Simulation summary

Within optB88-vdW, Ba3Au2Ge4 (space group #12) (remark: doubtful: it includes the strain energy of another functional's geometry) is found to have a heat of formation of -0.68 eV atom⁻¹. Within DFT (r2SCAN), the (001) surface plane of HfTiN (space group #12) (14.5-Å-thick slab) is found to have a work function of 3.86 eV. Cd substituting for Pd (site 1 of 5) in MgPd14Sb (space group P4/mmm) (1 in 28) was studied in r²SCAN+SOC, where its ΔE_sub equals -1.04 eV. Within DFT (LDA), the (100) surface plane of CaCoMnGe2 (space group #119) (5.9-Å-thick slab) (remark: doubtful) is found to have a near-E_F spin polarization of -21.95 %. Within rMS-RPBEl, Ni4AuAl3 (space group #123) is found to have a density of states within about 0.4 eV of the Fermi energy of 0.477 states/eV per atom. The (010) surface plane of AgCdInSe3 (space group #8) (10.7-Å-thick slab) was studied in PBEsol+D3(BJ), where its ionisation energy equals 5.46 eV. Titanium at the yttrium position in YPtPdIn (space group #186) (1-in-8 replacement) was studied in PET-MAD-S 1.6 (machine-learned potential), where its ΔE_sub equals 1.70 eV. The (100) surface plane of ordered Hg0.5Zn0.5Te (space group #33) (11.5-Å-thick slab) was studied in vdW-DF-C09, where its calculated energy gap equals 1.09 eV. Within mBEEF, a neutral chlorine vacancy defect in a sheet of CoCl3 (calculated in a cell of 32 atoms) (remark: doubtful) is found to have an electron affinity of 6.82 eV. Sn substituting for Si in Ba2Pt5Si (space group I4mm) (1 in 4) was studied in hybrid DFT (HSE06), where its density of states within about 0.4 eV of the Fermi energy equals 0.289 states/eV per atom. Within TPSS, ZrNbCN (space group #156) is found to have a density of states within about 0.4 eV of the Fermi energy of 0.234 states/eV per atom. Within PET-OMat-S (machine-learned potential), the (110) surface plane of CoFe (space group #221) (4.0-Å-thick slab) is found to have an E_surf of 2.28 J/m^2.